The reaction O-HfCl3* + OH → O-HfCl2(OH)* + Cl (ligand's substitution by a radical; following O-H* + HfCl4 → O-HfCl3* + HCl; the grafted Hf is bonded to one O and one OH of the surface) on α-cristobalite SiO₂(101) with single silanols (one OH per surface Si) at 4.9 per nm² (1.63 nm² cell) was studied in HSE06-D3(BJ)//r2SCAN+rVV10 (remark: not checked against measurements; a lower path may exist; the saddle may be that of another motion), where its apparent barrier referenced to separated reactants equals -0.68 eV and its energy barrier of the reverse surface reaction, from adsorbed products equals 0.03 eV.